Computed values

According to r²SCAN+rVV10, the etch step (*O)SiF3 + HF(g) + H2O(g) → *OH + H2O(g) + SiF4(g) (HF breaking the last Si-O back bond, with H2O as the proton's relay) on SiO2(101) surface in the α-cristobalite phase with a silanol number of 4.9 OH/nm² (single silanols) (1.63 nm² cell) has a zero-point correction to the co-adsorption energy of both molecules before reaction of 0.19 eV and a zero-point correction to the reaction energy (from the separated reactants to the separated products) of 0.06 eV.